[ωB97M-V//ωB97X-D3(BJ)] gas-phase dissociation F3NO⁺ (in loosely held pieces) → NF3 + O⁺ (remark: not checked against measurements; unsure, as CCSD(T) disagrees): dissociation energy at 0 K = 4.20 eV
[r2SCAN+rVV10] β-Si3N4(0001) with 6.0 NH2 and 6.0 NH per nm², band of the Hf-N stretch of N bonded to two C and Hf (mixed with the torsion of CH3 bonded to N; one mode per cell) at the reacting site after the step N-H* + HfCp(NMe2)3 → N-Hf(C5H5)(NMe2)2* + HNMe2, 1.5 nm² cell (remark: the product may have lower forms): average length of the stretching bonds = 2.073 Å, Cartesian force constant of the bonded pair projected onto the bond axis = 14.3 eV/Å²
[RPBE//rev-vdW-DF2] atomic Al adlayer on Pt(111), simulation cell of 1.29 nm² in the surface plane (remark: not checked against measurements): ΔEf per adsorbate at 14.8 nm^-2 vs. Al(s), mean = -0.91 eV, ΔEf per adsorbate at 15.5 nm^-2 vs. Al(s), mean = -0.77 eV
[PW6B95-D3(BJ)//ωB97X-D3(BJ)] AlF3 + HN(CH3)2 → Al(N(CH3)2)F2 + HF (protonolysis, gas phase): heat of reaction ΔH at 298 K = 77.9 kJ mol⁻¹
[DFT-PBEsol] lanthanum-doped wurtzite Al0.67Sc0.33N (8.33% of cation sites), (0001) film, equibiaxial strain -2%, one SQS realization, cell contents Al28Sc16La4N48 (remark: not checked against measurements): a = 3.267 Å, c-axis length = 5.194 Å
[PBEsol + dilute-defect thermodynamics] Al5Mo [R-3c], 0.2 at.% excess Mo (remark: the same calculation in r2SCAN missed its lab check on diffusion in compounds): apparent activation energy for diffusion parallel to c by the Al vacancy mechanism at 300 °C, formation and migration energies combined = 1.17 eV, effective activation energy for diffusion along c via the Al antisite-vacancy pair at 300 °C (formation + migration) = 10.35 eV, effective activation energy for diffusion along c via the Mo antisite-vacancy pair at 300 °C (formation + migration) = 2.65 eV
[DFT-r2SCAN] Si-I, Pt_Si–O_i center, charge state -1, Cs symmetry: mean O–Si distance over 2 neighbors of the defect O atom in a 64-site cell with one k-point = 1.625 Å, net spin magnetic moment = 1 μB
[optB88-vdW//rev-vdW-DF2] conversion of surface-bound Me-amd and H2O into surface-bound HMe-amd and OH on rhodium (111), HMe-amd: N,N'-dimethylacetamidine, Me-amd: N,N'-dimethylacetamidinate (remark: the same calculation in rev-vdW-DF2 missed its lab check): Ea relative to separately adsorbed reactants = 0.26 eV
[CCSD(T)//ωB97X-D3(BJ)] gas-phase negative ion formation via e⁻ + CCl2Br2 → CClBr2 + Cl⁻ (remark: not checked against measurements): thermodynamic threshold energy at 0 K = -0.63 eV
[RPBE on rescaled r2SCAN geometries] W [Im-3m], free-standing 2.24 nm thick (110) film, 10 atomic layers, 300 K, current along [1-1-1] (remark: not checked against measurements): ballistic Landauer conductance per unit width at μ − EF = -0.2 eV = 26.7 G₀/nm, ballistic Landauer conductance per unit width at μ − EF = -0.1 eV = 27.0 G₀/nm, ballistic Landauer conductance per unit width at μ − EF = +0.1 eV = 30.8 G₀/nm, ballistic Landauer conductance per unit width at μ − EF = +0.2 eV = 33.7 G₀/nm
[DFT-HSE06] symmetric Pt(111)/a-SiO2/Pt(111) capacitor structure (remark: one small model of the interface; run without spin): Bader electrons gained by the electrode per unit interface area = 0.06 per nm²
[r2SCAN+rVV10//rev-vdW-DF2] surface-bound CH3I on IrSi (011) in the b < a < c axis setting, Si-terminated (remark: the same calculation in rev-vdW-DF2 missed its lab check): energy of adsorption (negative = exothermic) = -0.71 eV, formation energy referenced to gas-phase CH4, HI and H2 = 0.02 eV
[optB88-vdW//rev-vdW-DF2] dissociation of adsorbed CH2OH into HCHO* and H* on Al-terminated RuAl(100) (remark: the same calculation in rev-vdW-DF2 missed its lab check): activation energy from the adsorbed reactant = 0.57 eV
[optB88-vdW//rev-vdW-DF2] *CCN → *C2 + *N on the Al/Sc-terminated Al3Sc(111) facet (remark: not checked against measurements; the surface itself rearranges): ΔEr (each adsorbed species calculated separately) = -0.60 eV
[r2SCAN-D4//ωB97X-D3(BJ)] gaseous ReO3H, name: hydridotrioxorhenium (remark: not checked against measurements): IP_vert = 12.15 eV, ionization energy (adiabatic, cation rearranged) = 9.89 eV, VEA = 1.24 eV, electron affinity E(optimized neutral) − E(optimized anion) = 1.59 eV, first VDE of the corresponding monoanion = 1.96 eV
[CCSD(T)//ωB97X-D3(BJ)] electron-impact polar dissociation of NiCl gas to Cl⁻ + Ni⁺ (remark: not checked against measurements): thermodynamic threshold energy at 0 K = 7.86 eV